First-principles data

Task: estimate the r²SCAN+rVV10 result for LiYI3 (P21/m).
Answer: net magnetic moment μ 0.00 μB per atom

Task: estimate the r²SCAN+rVV10 result for tetragonal AgCl2F2 (P4/mbm).
Answer: net magnetic moment μ 0.00 μB per atom

Q: What does r²SCAN+rVV10 give for ZnIrCl6 (C2)?
A: The net magnetic moment μ is 0.12 μB per atom.

Q: What does DFT (r2SCAN) give for tetragonal SnZrLa (P4/nmm)?
A: The net magnetic moment μ is 0.12 μB per atom.

Task: estimate the r²SCAN+U result for NiGeIrO6 (P-31c).
Answer: net magnetic moment μ 0.00 μB per atom

Task: estimate the DFT (r2SCAN) result for tetragonal RuNi4Y2Ge3 (P-4m2).
Answer: net magnetic moment μ 0.17 μB per atom

Q: What does r²SCAN+rVV10 give for orthorhombic CrAgRb2S4 (Fddd)?
A: The net magnetic moment μ is 0.00 μB per atom.

Q: What does r²SCAN+U give for cubic Mn4Li3KF12 (Im-3)?
A: The net magnetic moment μ is 0.00 μB per atom.

Task: estimate the DFT (r2SCAN) result for tetragonal Ca4Ba5 (I4/mmm).
Answer: net magnetic moment μ 0.06 μB per atom

Task: estimate the DFT (r2SCAN) result for monoclinic IrNi2 (C2/m).
Answer: net magnetic moment μ 0.71 μB per atom

Task: estimate the r²SCAN+rVV10 result for monoclinic Cu(IO3)2·2H2O (P2_1/c).
Answer: net magnetic moment μ 0.00 μB per atom

Q: What does DFT (r2SCAN) give for CuRu2O6 (P321)?
A: The net magnetic moment μ is 0.12 μB per atom.

Task: estimate the DFT (r2SCAN) result for tetragonal Co2MgY2 (P4/mbm).
Answer: net magnetic moment μ 0.00 μB per atom

Task: estimate the r²SCAN+rVV10 result for monoclinic NpIn2Cl4F2 (C2/m).
Answer: net magnetic moment μ 0.33 μB per atom

Task: estimate the DFT (r2SCAN) result for monoclinic Cu3GeBr2F6 (C2/m).
Answer: net magnetic moment μ 0.08 μB per atom

Q: What does DFT (r2SCAN) give for trigonal HgAg2Cs3F9 (P-3m1)?
A: The net magnetic moment μ is 0.00 μB per atom.

Q: What does DFT (r2SCAN) give for CrFe14Si (Cmmm)?
A: The net magnetic moment μ is 2.06 μB per atom.

Q: What does r²SCAN+U give for cubic UFeBa2O6 (Fm-3m)?
A: The net magnetic moment μ is 0.60 μB per atom.

Task: estimate the r²SCAN+U+rVV10 result for orthorhombic ZnNi2O5 (Pmmn).
Answer: net magnetic moment μ 0.00 μB per atom

Task: estimate the DFT (r2SCAN) result for tetragonal In2Cu4TiMg (P4/mmm).
Answer: net magnetic moment μ 0.00 μB per atom

Task: estimate the r²SCAN+U result for triclinic SrCoP2O8 (P-1).
Answer: net magnetic moment μ 0.00 μB per atom

Q: What does DFT (r2SCAN) give for SrScRh6B4 (Pmmm)?
A: The net magnetic moment μ is 0.02 μB per atom.

Task: estimate the r²SCAN+U+rVV10 result for rhombohedral V3SnBr8 (R-3m).
Answer: net magnetic moment μ 0.00 μB per atom

Q: What does DFT (r2SCAN) give for orthorhombic Al3Ba4Ge (Pmm2)?
A: The net magnetic moment μ is 0.00 μB per atom.